DFT results

According to GGA-PBEsol, GePt2SnZr2 (space group R3m) (lattice parameters set to Ti2Pt2GeSn values) (remark: without LO-TO splitting) has a highest optical phonon frequency at Γ of 268 cm-1.